Calculated properties

- C40 CrSi₂, (0001)-oriented surface, top layer CrSi₂, then CrSi₂, from the bulk band edges: HSE06 ionisation energy 4.2 eV
- Na2PtH6 in Fm-3m, Na vacancy: HSE06 (remark: further charges may be stable) (+/-) transition level above the valence band 2.00 eV, (+/-) transition level below the conduction band 2.61 eV
- InAl3Sb4 in P-43m, neutral In vacancy, In-rich: r2SCAN+rVV10 defect formation energy (no ionic relaxation) 3.48 eV, change in net magnetic moment 1.1 μ_B
- ordered In₀.₅Ga₀.₅N in I4̄2d, indium antisite on the gallium site (InGa), μi fixed by the host's decomposition phases: r2SCAN with HSE06 band edges formation energy at the VBM for charge state 0 0.26 eV
- eta-Mo3Fe3N in Fd-3m, dilute Cu solute: r2SCAN (remark: it replaces Fe; with a chemical potential of 0.0 eV for the replaced atom) heat of solution with respect to the pure elemental solute 0.21 eV
- Fe(BF₄)F in C2/c, (001)-oriented surface, top layer half a plane of Fe, then F, from the bulk band edges: HSE06 electron affinity (EA) 2.4 eV
- ordered In₀.₁₂₅Ga₀.₈₇₅N in Cm, neutral vacancy on the nitrogen sublattice (VN), Wyckoff position 4b (0.02, 0.26, 0.18), in the N-rich limit: r2SCAN defect formation energy 2.6 eV
- NaBa₄Sb₃O₁₂ in Im3̄m, (100)-oriented surface, top layer half a plane of Ba₄O₂, then O: r2SCAN calculated surface bandgap Eg 2.17 eV
- Mg3TeSe2 in Cc, monoclinic, Sm-on-Mg substitution, Wyckoff position 4a (0.03, 0.24, 0.5): r2SCAN+rVV10 with HSE06 band edges (remark: further charges may be stable) ZPL energy for hole capture by the 0 charge state 2.66 eV, Franck–Condon relaxation energy on hole trapping by the 0 charge state 0.35 eV, average phonon energy for hole capture in charge state 0 26 meV, Huang–Rhys factor (lower bound) for hole capture in the 0 charge state 13.3, crossing-point barrier for nonradiative multiphonon hole capture by the center in charge state 0 3.85 eV, photoluminescence peak energy for radiative recombination of a valence-band hole with the defect in charge state 0 2.31 eV
- Cs₂HfF₆ in P3̄m1, strontium substitutional on cesium (SrCs): r2SCAN with HSE06 band edges (remark: further charges may be stable) ZPL energy for hole capture by the 0 charge state 7.47 eV, Franck–Condon relaxation energy on hole trapping by the 0 charge state 1.76 eV, average phonon energy for hole capture in charge state 0 44 meV, crossing-point barrier for nonradiative multiphonon hole capture by the center in charge state 0 4.63 eV, photoluminescence peak energy for radiative recombination of a valence-band hole with the defect in charge state 0 5.71 eV, spectral width of the emission at T = 300 K (h⁺ capture, initial q = 0) 0.79 eV
- Y₂PtSn in P2₁/m, (001)-oriented surface, top layer Y, then Sn: r2SCAN tensile surface stress τ averaged over in-plane directions 1.1 N/m
- Na₆MgS₄ in P6₃mc, sodium self-interstitial (Naᵢ): r2SCAN with HSE06 band edges (+/0) donor level above the valence band 3.49 eV, (+/0) donor level below the conduction band 0.07 eV